Calculated properties

We ran transition-state theory on optB88-vdW//r2SCAN+rVV10 on the reaction TiI4 → TiI3* + I* at a full inhibitor layer of butanethiol (bound by BuSH → C4H9S* + ½ H2; 6.1 per nm²) on clean Cu(111) (1.48 nm² cell, gas at 10 Pa) (remark: not checked against measurements; a surface atom is drawn up, over an unknown barrier; from a constrained structure, not a true saddle; its electronic state is in doubt; with estimated vibrations) and found that its log10 of the rate constant from the adsorbed state in s⁻¹ at 400 °C is -7.5. When the reaction Si(nPr)(OMe)3 → C6H15O3Si* + H* (by C-H scission, on the surface's metal atoms; Si(nPr)(OMe)3 = trimethoxy(propyl)silane) on bare cubic TaN(100), distorted (1.54 nm² cell, gas at 10 Pa) is calculated with transition-state theory on r2SCAN+rVV10 (remark: this method missed its lab check on sticking probabilities; a structure isn't fully relaxed; its electronic state is in doubt; the ideal slab's distortion is peculiar to this cell), the Arrhenius activation energy referenced to the adsorbed state at 250 °C is 1.07 eV, the log10 of the first-order pre-exponential factor for reaction of the adsorbed species in s⁻¹ at 250 °C is 11.7, the log10 of the rate constant from the adsorbed state in s⁻¹ at 250 °C is 1.4, the log kb (base 10, backward reaction, s⁻¹) at 250 °C is -1.6 and the log10 of the reaction probability per surface collision at 250 °C is 0.0. When the reaction C5H14NSi* + H2O → SiMe3(NMe2) + OH* at a full inhibitor layer of (dimethylamino)trimethylsilane (bound by SiMe3(NMe2) → SiC5H14N* + ½ H2; 2.0 per nm²) on clean Co(0001) (1.47 nm² cell, gas at 10 Pa) is calculated with transition-state theory on rev-vdW-DF2//r2SCAN+rVV10 (remark: r2SCAN+rVV10 missed its lab check on layers' densities and losses), the Arrhenius activation energy referenced to the adsorbed state at 250 °C is 0.64 eV, the log10 of the rate constant from the adsorbed state in s⁻¹ at 250 °C is 5.7, the log kb (base 10, backward reaction, s⁻¹) at 250 °C is 2.8, the Ea,des of the gaseous product at 250 °C (Arrhenius) is 0.64 eV, the log10[k_des(product) (s⁻¹)] at 250 °C is 11.2 and the log10 of the reaction probability per surface collision at 250 °C is -6.1. When bis(ethylcyclopentadienyl)ruthenium adsorbed on a full inhibitor layer of 1,3-diisopropylimidazol-2-ylidene (bound by IiPr → C9H15N2* + ½ H2; 1.9 per nm²), less one molecule per cell, on clean Ru(0001) (1.57 nm² cell) is calculated with rev-vdW-DF2//r2SCAN+rVV10 (remark: not checked against measurements), the adsorption energy of the intact molecule, negative when bound is -0.45 eV. We ran transition-state theory on optB88-vdW//r2SCAN+rVV10 on the reaction [CH3O3S]* + MoCl5 → Cl* + [CH3O3S]MoCl4* at a full inhibitor layer of methanesulfonic acid (bound by MeSO3H → CH3SO3* + ½ H2; 5.6 per nm²), less one molecule per cell, on clean TiN(100) (1.78 nm² cell, gas at 10 Pa) (remark: not checked against measurements; each molecule is taken to wait as the bound ion; from a constrained structure, not a true saddle; the adsorbed precursor is ionized, so this holds only at about one per cell; with estimated vibrations) and found that its log10 of the rate constant from the adsorbed state in s⁻¹ at 400 °C is -19.6. We ran transition-state theory on optB88-vdW//r2SCAN+rVV10 (no better than guessing on published processes) on the initial uptake of bis(1-dimethylamino-2-propoxo)copper with no inhibitor on uncovered TiN(100) vs. amorphous Si3N4 functionalized with NH2 at 4.3/nm² and NH at 4.3/nm² (precursor at 10 Pa) (remark: r2SCAN+rVV10 missed its lab check on sticking probabilities; first steps on ideal surfaces, not a film's selectivity; one patch of a glass that a learned potential made; the limits are for a further step that takes 1 s or no time; the slab has a lower form; this approach missed its lab check on selectivity; uptake on TiN(100) may be too high) and found that its lower bound on log10 of the TiN(100):Si3N4 uptake-rate ratio at 150 °C is 0.0 and its upper bound on log10(r_TiN(100)/r_Si3N4) at 150 °C is 1.9. We ran HSE06-D3(BJ)//r2SCAN+rVV10 on the reaction [C6H6N]* + HfCpCl3 → Cl* + [C6H6N]Hf(C5H5)Cl2 (HfCpCl3 = trichloro(cyclopentadienyl)hafnium) at a full inhibitor layer of aniline (bound by aniline + OH* → C6H6N* + H2O; 4.2 per nm²) on amorphous HfO2 with 6.7 OH/nm² (1.19 nm² cell) (remark: not checked against measurements; one patch of a glass that a learned potential made) and found that its apparent barrier (transition state vs. separated reactants) is 0.68 eV, its surface reaction barrier starting from the adsorbed state is 1.39 eV, its reaction energy to the adsorbed products, relative to the separated reactants is -0.88 eV and its E(separated products) − E(separated reactants) is 0.09 eV. When the reaction Si-H* + RuCp2 → Si-Ru(C5H5)* + CpH (with further changes of bonds; RuCp2 = bis(cyclopentadienyl)ruthenium) on Si0.5Ge0.5(100)-(2×1), with one H on each dimer atom (1.22 nm² cell) is calculated with rev-vdW-DF2//r2SCAN+rVV10 (remark: r2SCAN+rVV10 missed its lab check on barriers; one random arrangement of the alloy), the surface reaction barrier starting from the adsorbed state is 1.66 eV and the apparent barrier (transition state vs. separated reactants) is 1.13 eV. When the reaction [C2H5O]* + HfI4 → I* + [C2H5O]HfI3 at a full inhibitor layer of ethanol (bound by EtOH → C2H5O* + ½ H2; 6.7 per nm²) on bare W(110) (1.48 nm² cell, gas at 10 Pa) is calculated with transition-state theory on rev-vdW-DF2//r2SCAN+rVV10 (remark: not checked against measurements; a lower path may exist; from a constrained structure, not a true saddle; the separated products may be too high; the top may be a constrained point on the way into the layer; with estimated vibrations), the base-10 logarithm of the per-site net rate in s⁻¹ at 150 °C, assuming no competing reactions is -11.4, the base-10 logarithm of the per-site net rate in s⁻¹ at 250 °C, assuming no competing reactions is -9.6 and the base-10 logarithm of the per-site net rate in s⁻¹ at 350 °C, assuming no competing reactions is -8.4. When the reaction Ru(tmm)(CO)3 → Ru(tmm)(CO)2* + CO (Ru(tmm)(CO)3 = tricarbonyl(trimethylenemethane)ruthenium) at a full inhibitor layer of (3-aminopropyl)triethoxysilane (bound by APTES + H* → SiC7H18NO2* + C2H6O; 0.7 per nm²) on SiOCH, modeled as methylated amorphous SiO2 with 2.8 Si-CH3 and 1.4 OH per nm² (1.45 nm² cell, gas at 10 Pa) is calculated with transition-state theory on ωB97M-V//r2SCAN+rVV10 (remark: not checked against measurements; one patch of a glass that a learned potential made; the slab may have a lower form; with estimated vibrations), the base-10 logarithm of the per-site net rate in s⁻¹ at 150 °C, assuming no competing reactions is -13.5, the base-10 logarithm of the per-site net rate in s⁻¹ at 250 °C, assuming no competing reactions is -11.1 and the base-10 logarithm of the per-site net rate in s⁻¹ at 350 °C, assuming no competing reactions is -9.4. We ran r2SCAN+rVV10 on GaCl3 adsorbed on a full inhibitor layer of aniline (bound by aniline + OH* → C6H6N* + H2O; 4.5 per nm²) on amorphous Al2O3 with 7.2 OH/nm² (1.11 nm² cell) (remark: not checked against measurements; one patch of a glass that a learned potential made; the slab has a lower form) and found that its adsorption energy of the intact molecule, negative when bound is -0.65 eV. When the reaction Si-H* + Ru(tmm)(CO)3 → Si-Ru(CO)3(tmm·H)* (Ru(tmm)(CO)3 = tricarbonyl(trimethylenemethane)ruthenium) on Si(100)-(2×1):H with one H per dimer atom (1.18 nm² cell, gas at 10 Pa) is calculated with transition-state theory on r2SCAN+rVV10 (remark: this method missed its lab check on sticking probabilities; from a constrained structure, not a true saddle; with estimated vibrations), the base-10 logarithm of the per-site net rate in s⁻¹ at 350 °C, assuming no competing reactions is -8.9 and the base-10 logarithm of the per-site net rate in s⁻¹ at 450 °C, assuming no competing reactions is -7.5.